Computed values

[LAK on r²SCAN geometries] non-crystalline InGaZnO4 formed by cooling at 3 kelvin per picosecond, Zn atom (bonded to 4 O; to 5 O without the defect; 3.81 Å from the defect) at an O vacancy holding one H (charge -1; as H on metal; the missing O was bonded to 2 In, 1 Ga and 1 Zn; nearest metals In at 1.3 Å, In at 2.1 Å, Ga at 2.3 Å, Zn at 2.7 Å and Ga at 3.4 Å) (remark: such values missed their lab check; a learned potential made the glass; metals trap two of the electrons, and in HSE06 such forms are almost never as stable as charge +1): quadrupole coupling C_Q of ⁶⁷Zn = -23.7 MHz
[transition-state theory on ωB97M-V//r²SCAN+rVV10] α-cristobalite SiO2(101) surface with 4.9 Si-H groups per nm², reaction Si-H* + BuSH → Si-SBu* + H2 (BuSH = butanethiol), 1.63 nm² supercell, gas pressure 10 Pa (remark: not checked against measurements): log10 of the rate constant of desorption of the gaseous product in s⁻¹ (250 °C) = 11.2